| compound | space group | system | theory | remark | V(host + one Cd atom) − V(host) [Å^3] |
|---|---|---|---|---|---|
| AgIn3P2Te2 | P-4m2 | interstitial Cd | r²SCAN+rVV10 | with one Ag atom pushed out of its site | 29.0 |